Simulation summary

Crystal & Symmetry & System & Theory & Surface energy [J m-2] \\
\hline
Cu2Mo4O13 & P-1 & (011) face & DFT (r2SCAN) & 0.29 \\
Be15Al2Si15P32 & P-4 & (110) face & DFT (r2SCAN) & 1.19 \\